2H-CuGaO2 in P63/mmc by optB88-vdW (remark: doubtful: it includes the strain energy of another functional's geometry) -> formation energy from the elements -1.54 eV atom⁻¹